First-principles data

We ran r²SCAN+rVV10 on Bi<sub>4</sub>Ba<sub>3</sub>O [P2<sub>1</sub>/c, No. 14] and found that its nearest neighbours (Ba–O) is 2.46 Å and its nearest neighbours (Bi–Bi) is 3.04 Å.

We ran r2SCAN on AlZnRh<sub>2</sub>Ca<sub>2</sub> [Ibam, No. 72] and found that its elastic constant (C44) is 34.8 GPa, its elastic constant (C55) is 32.5 GPa and its elastic constant (C66) is 34.6 GPa.

We ran r²SCAN+rVV10 on CoTeS [P3m1, No. 156] and found that its colour CIELAB (L*) is 78, its colour CIELAB (a*) is -6, its colour CIELAB (b*) is 5 and its colour CIELAB (C*) is 7.

When AlY<sub>3</sub>Ge<sub>2</sub> [Pnma, No. 62] is calculated with r2SCAN, the volume is 23.6 Å³/atom.

When Rh<sub>4</sub>Cr [I4/mmm, No. 139] is calculated with r2SCAN, the resistivity times mean free path along worst axis is 15.9 ×10⁻¹⁶ Ω m².

We ran r2SCAN on YIn(AsO4)2 [I-4m2] and found that its energy above hull is 27 meV/atom, its cohesive energy is 5.00 eV/atom and its density is 5.28 g/cm³.

We ran r2SCAN on GaMg<sub>5</sub>La<sub>6</sub> [Cmmm, No. 65] and found that its absorption of a small sphere in water (400 to 700 nm) is 18 μm²/μm³ and its absorption of a small sphere in water (700 to 1350 nm) is 4.6 μm²/μm³.

We ran r2SCAN on Cs4PoO5 [I4] and found that its distance to the next valence band is 0.32 eV.

When Ra2PCl [R-3m] is calculated with r²SCAN+rVV10, the electron mass (in the ab plane) is 0.50 m_e and the electron mass (along c) is 0.47 m_e.

When KH<sub>3</sub>FPO<sub>4</sub> [P2<sub>1</sub>/c, No. 14] is calculated with r2SCAN, the energy above hull is 0.0 meV/atom, the cohesive energy is 4.27 eV/atom and the density is 2.30 g/cm³.

We ran r²SCAN+rVV10 on NH4TcO4 [I41/a] and found that its nearest neighbours (N–H) is 1.03 Å and its nearest neighbours (Tc–O) is 1.72 Å.

We ran HSE06 on FrLiCdTe2 [I-4m2] and found that its computed least direct gap is 2.26 eV, its computed band gap with spin-orbit coupling is 1.94 eV and its computed least direct gap with spin-orbit coupling is 1.94 eV.

We ran r2SCAN on LiAcMn2H8 [R-3] and found that its distance to the next valence band of its spin is 0.01 eV.

When IrYbSi [Pnma, No. 62] is calculated with r2SCAN, the colour CIELAB (L*) is 72, the colour CIELAB (a*) is 4, the colour CIELAB (b*) is 2 and the colour CIELAB (C*) is 4.

When AgAuF6 [P312] is calculated with r2SCAN, the energy above hull is 0.0 meV/atom, the cohesive energy is 2.64 eV/atom, the density is 5.92 g/cm³ and the formation energy with spin-orbit coupling is -1.229 eV/atom.

We ran HSE06 on Tl<sub>2</sub>CsF<sub>7</sub> [Cmmm, No. 65] and found that its computed least direct gap is 4.03 eV, its computed band gap with spin-orbit coupling is 3.85 eV and its computed least direct gap with spin-orbit coupling is 4.04 eV.

We ran r2SCAN on Sn<sub>4</sub>AgMg<sub>5</sub> [P4/mmm, No. 123] and found that its absorption of a small sphere in water (400 to 700 nm) is 11 μm²/μm³ and its absorption of a small sphere in water (700 to 1350 nm) is 1.4 μm²/μm³.

When Ag5Ga4 [I4/mmm] is calculated with r2SCAN, the electrons per atom (filled shells, Ag 4d) is 9.8, the band centre from the Fermi level (filled shells, Ag 4d) is -5.18 eV, the electrons per atom (filled shells, Ga 4s) is 1.3, the band centre from the Fermi level (filled shells, Ga 4s) is -5.74 eV, the electrons per atom (filled shells, Ga 4p) is 2.1 and the band centre from the Fermi level (filled shells, Ga 4p) is -4.09 eV.

We ran r2SCAN on Ti2Pd9Sn [P4/mmm] and found that its shear modulus is 82.1 GPa, its Young's modulus is 215 GPa, its Poisson ratio is 0.31, its density is 10.7 g/cm³, its hydrostatic bulk modulus is 186 GPa and its universal anisotropy index is 0.30.

When Ag<sub>3</sub>IrSc<sub>4</sub> [R-3m, No. 166] is calculated with r2SCAN, the resistivity times mean free path along worst axis is 15.3 ×10⁻¹⁶ Ω m².

We ran r²SCAN+rVV10 on ZnMgCs<sub>2</sub>As<sub>2</sub> [Ibam, No. 72] and found that its distance to the next valence band is 0.00 eV.

We ran r2SCAN on Y2VPt3Si4 [P-4m2] and found that its computed band gap is 0.00 eV.

We ran r2SCAN on Ba2SrWO6 [P21/c] and found that its mean Bader charge (Ba) is 1.60 e, its mean Bader charge (Sr) is 1.59 e, its mean Bader charge (W) is 3.14 e and its mean Bader charge (O) is -1.32 e.

When Pd<sub>3</sub>IrCa<sub>2</sub>Si<sub>4</sub> [P-4m2, No. 115] is calculated with r2SCAN, the bulk modulus is 124 GPa.